First-principles data

With HSE, we obtain for a zirconium interstitial defect in Si (charge +2, spin 1, about C3v symmetry, nucleus: Si with 4 Si at 2.35 Å, 6.12 Å from the atom with the most spin, mean of 6 alike) (remark: the isotropic part lacks core polarization) a ²⁹Si A-tensor principal component of least magnitude of -3.37 MHz, a middle principal silicon-29 HFC value by magnitude of -3.51 MHz and a largest-magnitude principal component of A(²⁹Si) of -4.57 MHz.